r²SCAN run on Ca2Ag3In2 (space group C2/m) finished: shortest nearest-neighbor distance = 2.831 Å
PBEsol run on UNa2S3 (space group C2/m) finished: shortest nearest-neighbor distance = 2.668 Å
PBEsol run on IrNb (space group P21/m) finished: shortest nearest-neighbor distance = 2.635 Å
PBEsol run on Sn2Ti3N5 (space group C2/m) finished: shortest nearest-neighbor distance = 1.970 Å
r²SCAN run on Co2Ge3 (space group C2/c) finished: shortest nearest-neighbor distance = 2.264 Å
r²SCAN run on GaPt3 (space group I4/mcm), (101) slab, 4.5 Å film (remark: doubtful: the cells may differ in a second way, such as a distortion that only some of them made, so their differences needn't come from the stated change) finished: shortest nearest-neighbor distance = 2.527 Å
r²SCAN run on NiHf4Ge4 (space group C2/m) finished: shortest nearest-neighbor distance = 2.362 Å
r²SCAN run on Nb2AlTiC4 (space group C2/m) finished: shortest nearest-neighbor distance = 2.170 Å
r²SCAN run on AgSrO2 (space group C2/m) finished: shortest nearest-neighbor distance = 2.052 Å
HSE06 run on K2PbSn2Se4 (space group C2/m) finished: shortest nearest-neighbor distance = 2.640 Å
HSE06 run on monoclinic ZnAs2 finished: shortest nearest-neighbor distance = 2.412 Å
PBEsol run on Ga2In2Mg7 (space group C2/m) finished: shortest nearest-neighbor distance = 2.738 Å
r²SCAN run on Mo2V9 (space group C2/m) finished: shortest nearest-neighbor distance = 2.509 Å
HSE06 run on K2Se5 (space group C2/m) finished: shortest nearest-neighbor distance = 2.354 Å
r²SCAN run on Cu7Pd3 (space group C2/m) finished: shortest nearest-neighbor distance = 2.549 Å
PBEsol run on ZrCr2S4 (space group C2/m) finished: shortest nearest-neighbor distance = 2.336 Å
r²SCAN run on SrBa3 (space group C2/m) finished: shortest nearest-neighbor distance = 4.493 Å
r²SCAN run on Ga4InNAs4 (space group Cm) finished: shortest nearest-neighbor distance = 1.975 Å
PBEsol run on AlIn2Sb3 (space group Cm) finished: shortest nearest-neighbor distance = 2.816 Å
r²SCAN run on WCr5 (space group C2/m) finished: shortest nearest-neighbor distance = 2.426 Å
PBEsol run on PdAgF4 (space group C2/m) finished: shortest nearest-neighbor distance = 1.956 Å
r²SCAN run on PtPd2Au (space group C2/m) finished: shortest nearest-neighbor distance = 2.780 Å
PBEsol run on AuAgTe (space group C2/m) finished: shortest nearest-neighbor distance = 2.632 Å
r²SCAN run on Ga2ZnLa2 (space group C2/m) finished: shortest nearest-neighbor distance = 2.620 Å